DFT results

DFT-PBEsol gives TaSnSe4 (P-3m1) (+3% biaxial strain in the (0001) plane, other dimensions held) a density of states within about 0.2 eV of the Fermi energy of 0.406 states/eV per atom. DFT-HSE06 gives ilmenite-type MnSnO3 (R-3) a maximum site-projected spin moment of 4.563 Bohr magnetons. PET-OMat-S (machine-learned potential) predicts that ordered Ge0.125Si0.875 (P-43m, No. 215) has a compression modulus of 84 GPa. MACE-MPA-0 (machine-learned potential) gives LaMnMg2 (P4/mmm) (remark: without LO-TO splitting) a highest-frequency Γ mode without LO–TO splitting of 206 cm^-1. DFT-PBEsol gives In2GaSb2Bi (Imm2, No. 44) (-4.5% [001] uniaxial strain) a uniaxial stress (tension positive) of -1.431 GPa. DFT-PBEsol gives FePb2TaO6 (Fm-3m, No. 225) (remark: doubtful: the run may have ended in a false, metastable or unconverged electronic or spin state) a net spin moment of 0.17 Bohr magnetons per atom. DFT-PBEsol gives rutile (TiO2) (ε_biax = -1.5% in the (100) plane) a total energy per atom referenced to zero strain of 4.713 meV atom⁻¹ and a mean in-plane stress (negative in compression) of -4.642 GPa. PET-OMat-S (machine-learned potential) gives Sn2C3Si3 (Cm, No. 8) (+2.25% [001] uniaxial strain) a total energy per atom referenced to zero strain of 4.714 meV atom⁻¹ and a uniaxial stress (tension positive) of 4.304 GPa. DFT (LDA) predicts that Mg2GeSiN4 (Pc, No. 7) ([100], [010] shear strain component = +4.5%) has a hole effective mass mh* harmonically averaged over directions of 1.666 m0, a total energy per atom referenced to zero strain of 5.338 meV atom⁻¹ and a shear stress of 3.431 GPa. DFT-PBE predicts that ordered W0.5Mo1.5N (C2/m, No. 12) has a computed band gap Eg of 0.00 eV. DFT-PBEsol predicts that Ga5AlN6 (Cm) (+0.8% biaxial strain in the (001) plane) has a longest Al–neighbour distance in the first coordination sphere of 1.912 Å and an out-of-plane strain normal to (001) of -0.606 %. PET-OMat-S (machine-learned potential) predicts that Ge2SiN4 (Cc) has a Debye characteristic temperature from elastic data of 721.0 K.